First-principles data

r2SCAN predicts that Li substituting for Au (next to 4 Ni and 8 Zn) in Ni3Au2Zn3 (P-4m2) (25% Li) has a lattice parameter a of 3.716 Å, a cell parameter along the c axis of 7.505 Å, a ⟨d⟩ from the doped site to its 12 NNs of 2.633 Å and a lattice volume change on a per-atom basis of -2.285 %.